First-principles data

Zn on the Ga site complexed with Zn on the Ga site in wurtzite gallium(III) nitride (in its lowest form at each charge) was studied in HSE06 (remark: not checked against measurements), where its lowest principal elastic dipole moment at charge 0 (positive sign: defect expands the lattice) equals 1.5 eV, its second-largest principal component of the elastic dipole tensor for charge state 0 (positive if the defect expands the lattice) equals 2.3 eV and its maximum eigenvalue of the elastic dipole tensor P_ij for q = 0 (positive = expansive) equals 8.6 eV. Within HISS, Zn on Si's site next to interstitial F in diamond cubic Si in Fd-3m (net spin 2 μB at charge +1 and 1 μB at charge 0) (remark: the spin is unsure; from an extrapolated curve; such barriers missed their lab check, and real ones can be far lower) is found to have a classical electron-capture energy barrier from the crossing of the configuration-coordinate curves, initial charge +1 of 2.35 eV, an activation barrier for capture of an electron at charge +1, Marcus model of 1.29 eV, an E_b,p (classical, CC diagram, q = 0 before capture) of 0.01 eV and a Marcus barrier height for hole trapping at the defect with charge 0 of 0.01 eV. Within PBEsol, Nb2 cluster on freestanding monolayer MoS2 with one in 16 top S atoms missing (lowest form found, unreacted with the surface) (remark: the same calculation in r2SCAN+rVV10 missed its lab check; rests on an intact structure that is metastable against reacting with the surface; the flat form isn't level) is found to have an energy per metal atom referenced to the bulk phase of the metal of 1.74 eV. the Si3H8* → SiH3SiH2* + SiH3* step on Si-terminated CoSi2(111) already holding 3.6 CO* per nm² (1.12 nm² cell) was studied in harmonic transition-state theory on r2SCAN+rVV10//rev-vdW-DF2 (remark: the same calculation in rev-vdW-DF2 missed its lab check on clean surfaces' barriers), where its log10(k_f/s⁻¹) at 200 °C equals 2.3, its log10(k_f/s⁻¹) at 300 °C equals 3.9, its log10(k_f/s⁻¹) at 400 °C equals 5.0 and its log10(reaction probability per collision from the gas) at 300 °C, site blocking by the layer ignored equals -9.1. Within LAK with a full core hole on r2SCAN geometries, an O atom (neighbours Zn at 1.93 Å (which has 4 O), Zn at 1.97 Å (4 O), Zn at 1.98 Å (4 O), Zn at 2.04 Å (4 O)) in In-Zn-O in the amorphous phase (In:Zn at. ratio 1:5) (defect-free, quenched sample 3, 1 eV broadening, energy scale calibrated to ZnO's measured peak) (remark: not checked against measurements; a learned potential made the glass) is found to have an O K-edge absorption cross section at the 1st of 3 peaks of 0.86 Mb, an O K-edge absorption cross section at the 2nd of 3 peaks of 0.94 Mb and a peak absorption cross section σ_peak at the oxygen K edge (3rd peak out of 3) of 0.92 Mb. HfAu3 in Pmmn ((111) top surface, current in that plane and perpendicular to [10-1], single crystal with fully diffuse surfaces, with the a axis shorter than b) was studied in r2SCAN + a Boltzmann size-effect model (remark: not checked against measurements; its bulk resistivity comes from a calculation that missed its lab check), where its thin-film resistivity at 295 K and 5 nm thickness equals 28.3 μΩ-cm, its thin-film resistivity at 295 K and 10 nm thickness equals 22.9 μΩ-cm and its thin-film resistivity at 295 K and 20 nm thickness equals 20.2 μΩ-cm. adsorbed CHC on Al/Cu-terminated η2-CuAl(001), axes b < c < a (1.23 nm² cell) was studied in r2SCAN+rVV10//rev-vdW-DF2 (remark: not checked against measurements; the surface itself rearranges; at best metastable in rev-vdW-DF2; may be far too high, as forms that rebuild the surface were set aside), where its E_form per adsorbate (mean, 12.2 nm⁻², reference states CH4(g), H2(g)) equals 4.50 eV. the gas-phase abstraction Si(CH3)3(N(CH3)2) + CF3 → Si(CH2)(CH3)2(N(CH3)2) + CHF3 was studied in PW6B95-D3(BJ)//ωB97X-D3(BJ) (remark: the same calculation in ωB97M-V missed its lab check on activation energies), where its activation enthalpy at 298 K relative to the separated reactants on the doublet surface equals 27.1 kJ/mol.